Computed values

[r²SCAN+rVV10] polar orthorhombic (Pca21) HfO2 with Y on 12.5% of the cation sites, Ge on 6.25% of the cation sites and compensating vacancies on 3.12% of the O sites, stress-free, one quasi-random Hf26Y4Ge2O62 cell, single domain, axis 1 the long one and 3 along the polarization as counted from fluorite (remark: not checked against measurements): piezoelectric coefficient d31 = -1.2 pm/V, piezoelectric coefficient d32 = -1.5 pm/V, piezoelectric coefficient d15 = 1.6 pm/V, piezoelectric coefficient d24 = 10.9 pm/V
[r2SCAN] polar orthorhombic Hf₀.₅Zr₀.₅O₂ (space group Pca2_1) with 6.25% of the cations replaced by Ga and 6.25% by P, stress-free, one quasi-random Hf14Zr14Ga2P2O64 cell, single domain, axis 1 the long one and 3 along the polarization as counted from fluorite (remark: not checked against measurements): piezoelectric coefficient d31 = -10.9 pm/V, piezoelectric coefficient d32 = -4.7 pm/V, piezoelectric coefficient d15 = -9.3 pm/V, piezoelectric coefficient d24 = 5.0 pm/V